Crystal, Case, Theory, Remark, log₁₀(P_sat/Pa) at -25 °C, log₁₀(P_sat/Pa) at 25 °C, log₁₀(P_sat/Pa) at 75 °C, T_sub(P_vap = 1 Torr) [K]
solid C6H18Ge2S (SMILES [CH3][Ge]([CH3])([CH3])[S][Ge]([CH3])([CH3])[CH3]), "molecular crystal, space group C2/c, 2 formula units per primitive cell, hypothetical packing copied from the Si analogue", PBE0-D4//rev-vdW-DF2, the same calculation in rev-vdW-DF2 missed its lab check on differences between like compounds; melting and decomposition are ignored, 0.4, 3.0, 4.8, 279